DFT results

the reaction 1/2 [RuCl2(CO)3]2(g) → Ru(s) + Cl2(g) + 3 CO(g) by r²SCAN+rVV10//rev-vdW-DF2 (remark: this method missed its lab check, putting depositions too far uphill) → electronic energy of reaction 5.40 eV, Gibbs free energy change at 200 °C for gaseous reactants and products each at 1 bar 2.76 eV, Gibbs free energy change at 300 °C for gaseous reactants and products each at 1 bar 2.26 eV, Gibbs free energy change at 400 °C for gaseous reactants and products each at 1 bar 1.77 eV
reaction Rh(EtCp)(cod)(g) + 30 H2O(g) → Rh(s) + 15 CO2(g) + 81/2 H2(g), cod: 1,5-cyclooctadiene by optB88-vdW//rev-vdW-DF2 (remark: this method missed its lab check, putting depositions too far uphill) → electronic energy of reaction 13.09 eV, Gibbs free energy change at 200 °C for gaseous reactants and products each at 1 bar -6.88 eV, Gibbs free energy change at 300 °C for gaseous reactants and products each at 1 bar -9.54 eV, Gibbs free energy change at 400 °C for gaseous reactants and products each at 1 bar -12.31 eV
reaction Cu(acac)2(g) + 2 [AlI3]2(g) + 4 H2(g) → CuAl2(s) + 2 Al(acac)I2(g) + 8 HI(g), acac: acetylacetonate by r²SCAN+rVV10//rev-vdW-DF2 (remark: this method missed its lab check, putting depositions too far uphill) → electronic energy of reaction 3.81 eV, Gibbs free energy change at 200 °C for gaseous reactants and products each at 1 bar 1.43 eV, Gibbs free energy change at 300 °C for gaseous reactants and products each at 1 bar 0.99 eV, Gibbs free energy change at 400 °C for gaseous reactants and products each at 1 bar 0.56 eV
reaction 2 [AlI3]2(g) + 1/2 [ScI3]2(g) + 6 H2(g) → Al3Sc(s) + AlI3(g) + 12 HI(g) by RPBE//rev-vdW-DF2 (remark: this method missed its lab check, putting depositions too far uphill) → electronic energy of reaction 12.36 eV, Gibbs free energy change at 200 °C for gaseous reactants and products each at 1 bar 8.73 eV, Gibbs free energy change at 300 °C for gaseous reactants and products each at 1 bar 8.07 eV, Gibbs free energy change at 400 °C for gaseous reactants and products each at 1 bar 7.42 eV